A neutral F monovacancy (V_F) (12-fold site) in Ba2CuF6 (space group #64) (36-atom host supercell) was studied in r2SCAN, where its calculated largest energy gap near the Fermi level equals 2.425 eV and its calculated ε(lowest unoccupied) − ε(highest occupied) equals 0.000 eV.
Zr substituting for Y in Y2Al3Si2 (space group C2/m) (1 in 8) was studied in PET-OMat-S (machine-learned potential), where its substitution energy equals 0.19 eV.